According to transition-state theory on HSE06-D3(BJ)//r2SCAN+rVV10, the reaction O-H* + HfCl4 → O-HfCl3* + HCl at a full inhibitor layer of (3-aminopropyl)triethoxysilane (bound by APTES + H* → SiC7H18NO2* + C2H6O; 1.4 per nm²), less one molecule per cell, on a-SiO2 with an OH site density of 4.1 sites/nm² (cell footprint 1.45 nm², gas pressure set to 10 Pa) (remark: not checked against measurements; one patch of a glass that a learned potential made; the slab has a lower form; with estimated vibrations) has a log10 of the site-normalised net rate (s⁻¹) at 150 °C, parallel reactions not considered of 3.0, a log10 of the site-normalised net rate (s⁻¹) at 250 °C, parallel reactions not considered of 4.1 and a log10 of the site-normalised net rate (s⁻¹) at 350 °C, parallel reactions not considered of 4.1.